Calculated properties

- Mg2BeHg3Te6 (P3m1): PET-OMat-S (machine-learned potential) Hill shear modulus 13.33 GPa, aggregate Young's modulus Y (VRH) 35.59 GPa, stiffness matrix element C11 54.51 GPa, stiffness matrix element C12 27.00 GPa, stiffness matrix element C13 23.76 GPa, stiffness matrix element C33 65.00 GPa